DFT results

With r²SCAN+U, we obtain for V3Nb6O11 in R-3m a volume of 12.1 Å³ per atom.
Calculations on AgCuO2 in R-3m with r²SCAN+U yield a net moment of 0.00 μB per atom.
Calculations on AlV2Ti2C3 MAX phase (spin-orbit: if heavy) with DFT-r2SCAN yield a resistivity at 300 K of a square wire 8 nm wide in r2SCAN, with any correction for spin-orbit coupling of 31.3 μΩ cm.
With DFT-r2SCAN, we obtain for CuB4S5 in C2/m a calculated band gap of 1.68 eV.
With anisotropic Eliashberg theory in r²SCAN, we obtain for Pd2Li3H7 in I4/mmm (spin-orbit: if heavy) a superconducting temperature by anisotropic Eliashberg theory in r2SCAN, with any correction for spin-orbit coupling of 1.3 K.
With DFT-r2SCAN, we obtain for AlTc2Ti in Fm-3m a net moment of 0.00 μB per atom.
Calculations on WSi2N4 in P63/mmc with DFT-r2SCAN yield an electronic permittivity by r2SCAN of 6.45.
Calculations on RuBa3NaS6 in R-3c with DFT-r2SCAN yield a density of 4.25 g/cm³ and a cohesive energy of 4.42 eV/atom.
Calculations on ordered Sn0.5Ge0.5Se0.5S0.5 in Pmc21 (temperature: 900, bands: hse06, carriers: holes, doping: 19) with phonons at Γ and the response to a field (r²SCAN+rVV10) yield a static permittivity, as AMSET was given it of 28.7 and a polar phonon's effective energy of 22 meV.
Calculations on a (112)-oriented BeCr3SiB4 surface in Imm2 with DFT-r2SCAN yield a surface energy of 2.08 J/m².
Calculations on a (101)-oriented In2Pb2S5 surface in C2/m with DFT-r2SCAN yield a surface energy of 0.27 J/m².
With DFT-r2SCAN, we obtain for InPSe2S2 in P1 an electronic permittivity by r2SCAN of 5.97.